compound & symmetry & system & method & lowest zone-center optical phonon frequency (negative if imaginary) [cm-1] \\
\hline
Cd5SSe4 & R3m & - & Stillinger-Weber (force field) & 42.43 \\
rhombohedral graphite (C) & - & +3.38% [1-100]/[11-20] shear strain & rVV10 & 859.2 \\